Calculated properties

| Crystal | Space group | Functional | Result |
|---|---|---|---|
| plumboselite (Pb3O2(SeO3)) | - | r2SCAN+rVV10 | nearest neighbours (Se–O) 1.70 Å; nearest neighbours (Pb–O) 2.19 Å |
| ZrF4·3H2O | P-1 | r2SCAN+rVV10 | bulk modulus 40 GPa |